Task: estimate the ωB97M-V//r²SCAN+rVV10 result for the reaction Si-H* + HfCp(NMe2)3 → Si-NMe2* + HfH(C5H5)(NMe2)2 (HfCp(NMe2)3 = (cyclopentadienyl)tris(dimethylamido)hafnium) on H/Si0.5Ge0.5(100)-(2×1) (two H per dimer, one on each atom) (1.22 nm² supercell) (remark: r2SCAN+rVV10 missed its lab check on barriers; one random arrangement of the alloy).
Answer: activation barrier relative to the adsorbed state 0.93 eV and apparent activation energy relative to the separated reactants 0.12 eV

Task: estimate the transition-state theory on HSE06-D3(BJ)//r²SCAN+rVV10 result for the reaction MoO2Br* + H2 → MoHO2* + HBr on hydroxylated monoclinic ZrO2(-111), with 4.5 bridging OH per nm², carrying the product of O-H* + MoO2Br2 → O-MoO2Br* + HBr (10 Pa gas pressure, 1.33 nm² cell) (remark: not checked against measurements; the adsorbed and transition states count from slightly different forms of the surface; the reference surface relaxed to a lower form).
Answer: log10 of the site-normalized net reaction rate in s⁻¹ at 150 °C, with competing channels neglected -14.5, log10 of the site-normalized net reaction rate in s⁻¹ at 250 °C, with competing channels neglected -11.2, log10 of the site-normalized net reaction rate in s⁻¹ at 350 °C, with competing channels neglected -9.0 and log10 of the site-normalized net reaction rate in s⁻¹ at 450 °C, with competing channels neglected -7.4

Task: estimate the HSE06-D3(BJ)//r²SCAN+rVV10 result for the reaction [C6H5N]H* + MoO2Cl2 → [C6H5N]MoOCl2(OH)* at a full inhibitor layer of aniline (bound by aniline + OH* → C6H6N* + H2O; 3.6 per nm²) on Co native oxide surface model: wurtzite CoO(0001), 5.7 OH/nm², all bridging (1.40 nm² supercell) (remark: not checked against measurements; an unconfirmed saddle; its electronic state is in doubt).
Answer: apparent activation energy relative to the separated reactants 0.53 eV and activation barrier relative to the adsorbed state 2.47 eV

Q: What does transition-state theory on ωB97M-V//r²SCAN+rVV10 give for the reaction Mo(CO)3(cht·H)* + H2 → MoH(CO)3(cht·H)* + H* (with that H on an atom that held the fragment) on a-TiO2:OH (4.1 per nm²) with O-Mo(CO)3(cht·H)* from the O-H* + Mo(cht)(CO)3 step (10 Pa gas pressure, 1.46 nm² cell) (remark: not checked against measurements; a higher saddle may lie on the way; one patch of a glass that a learned potential made; with estimated vibrations)?
A: The Arrhenius activation energy of the reaction from the adsorbed state at 250 °C is 1.24 eV, the log10 of the surface reaction rate constant relative to the adsorbed state, k in s⁻¹, T = 250 °C is 5.3, the log10 of the reverse rate constant in s⁻¹ at 250 °C is 5.1 and the log10 of the gross forward rate per site in s⁻¹ at 250 °C, not corrected for the reverse reaction is -3.2.